First-principles data

We ran ωB97M-V/C-PCM//B3LYP-D4 on the aqueous cleavage of the Si-Si bond of SiF3-SiH2PH2 (a cluster model of phosphorus-doped silicon) by OH⁻ (3 further explicit waters, etchant at 1 mol/L, associative path) (remark: this method missed its lab check) and found that its Gibbs free energy of the first intermediate (adduct) relative to the separated reactants at 25 °C is -72.7 kJ/mol, its ΔG‡ of TS2 (Si–Si scission, 25 °C) measured from the separated reactants is -9.1 kJ/mol, its free energy of intermediate 2, with the bond cleaved and a new group on the centre, relative to the isolated reactants at 25 °C is -23.9 kJ/mol and its Gibbs free energy of the product complex relative to the separated reactants at 25 °C is -185.9 kJ/mol.